| Formula | Case | Theory | Remark | Initial-state Zn 1s binding-energy shift (relative to its element's mean in the defect-free film) [eV] | Initial-state Zn 1s binding-energy shift (relative to the same atom without the defect) [eV] |
|---|---|---|---|---|---|
| InGaZnO4 (amorphous) | Zn atom (bonded to 4 O and 1 H; to 4 O without the defect; 1.90 Å from the defect) at an O vacancy holding one H (charge -1; as H on metal; the missing O was bonded to 1 In and 3 Zn; nearest metals In at 1.4 Å, Zn at 2.2 Å, Zn at 2.4 Å, Zn at 3.0 Å and In at 3.2 Å) | r²SCAN | not checked against measurements; a learned potential made the glass; metals trap two of the electrons, and in HSE06 such forms are almost never as stable as charge +1; includes a lasting rearrangement of the glass; without the cell's charged background, about 0.2 eV higher per unit of positive charge; with the core hole its sign may differ | -0.12 | -0.16 |